DFT results

Calculations on Sb diffusion along the (11-21)[1-100] symmetric tilt grain boundary in hcp Ru with RPBE (remark: the same calculation in r2SCAN missed its lab check) yield a segregation energy relative to the most stable site in bulk Ru (negative = favourable) of -0.54 eV.